an O vacancy near the interface of SiO2 on Si(001), 0.6 Å into the amorphous SiO2 from interface 2, at a site bonded to 2 Si
functional: TASK
remark: one site in one model; one charge is only metastable; the same calculation in HSE06 missed its lab check
energy of the +2/+1 charge transition level above the valence-band maximum of silicon: -0.57 eV
energy of the +2/0 charge transition level above the valence-band maximum of silicon: -1.46 eV
energy of the +1/0 charge transition level above the valence-band maximum of silicon: -2.35 eV

a Si dangling bond (backed by two Si and one O) near the interface of Al-doped HfO2/SiO2 on Si(001), 0.6 Å into the Si from interface 1, the upper (001) face of Si against SiO2
functional: HISS
remark: one site in one model; the same calculation in HSE06 failed its lab check
energy of the +1/0 charge transition level above the valence-band maximum of silicon: 0.42 eV

oxygen vacancy (V_O) in the vicinity of the HfO2/Si(001) interface, in a-HfO2 at a distance of 2.7 Å from interface 1, where the upper Si(001) surface meets HfO2, at a position bonded to 3 Hf
functional: HSE
remark: one site in one model; one charge is only metastable; this method missed its lab check
energy of the +1/0 charge transition level above the valence-band maximum of silicon: 1.29 eV
depth of the (+1/0) transition level below the Si conduction band edge: -0.16 eV
(+1/0) charge transition level above the VBM of amorphous HfO2: 3.55 eV
(+1/0) charge transition level below the CBM of amorphous HfO2: 2.01 eV

interstitial H in the Si4O5N2/Si(001) interface region, 0.4 Å on the Si side of interface 2, coordinated by 1 Si at charge +1 and by 1 Si at charge -1
functional: HISS
remark: one site in one model; the same calculation in HSE06 missed its lab check
energy of the +1/0 charge transition level above the valence-band maximum of silicon: 1.14 eV
energy of the 0/-1 charge transition level above the valence-band maximum of silicon: 1.37 eV

interstitial H in the Si3N4/Si(001) interface region, host a-Si3N4, depth from interface 2: 1.3 Å, bonded neighbors: 1 N at q = +1, 1 Si at q = -1
functional: HSE
remark: one site in one model; one charge is only metastable; a lower state of another sort isn't counted; the defect moves or rebonds away from this site; its depth differs with its charge; this method missed its lab check
energy of the 0/-1 charge transition level above the valence-band maximum of silicon: -0.11 eV
depth of the (0/-1) transition level below the Si conduction band edge: 1.23 eV
(0/-1) charge transition level above the VBM of amorphous Si3N4: 1.36 eV
(0/-1) charge transition level below the CBM of amorphous Si3N4: 3.09 eV

nitrogen vacancy (V_N) in the vicinity of the Si2N2O/Si(001) interface, 0.4 Å on the Si side of interface 2, site bonded to 3 Si atoms
functional: HSE
remark: one site in one model; a metastable level; this method missed its lab check
energy of the 0/-1 charge transition level above the valence-band maximum of silicon: 1.04 eV
depth of the (0/-1) transition level below the Si conduction band edge: 0.08 eV
(0/-1) charge transition level above the VBM of amorphous Si2N2O: 2.82 eV
(0/-1) charge transition level below the CBM of amorphous Si2N2O: 2.19 eV

an O vacancy near the interface of Hf0.5Zr0.5O2/SiO2 on Si(001), 4.7 Å into the amorphous Hf0.5Zr0.5O2 from interface 3, the second interface of SiO2 with Hf0.5Zr0.5O2, at a site bonded to 2 Hf + 1 Zr
functional: HISS
remark: one site in one model; a metastable level in HSE06; the glass itself may hold the carrier; includes a wider rearrangement of the stack; not converged with the cell's size; the same calculation in HSE06 missed its lab check
energy of the +1/0 charge transition level above the valence-band maximum of silicon: 0.85 eV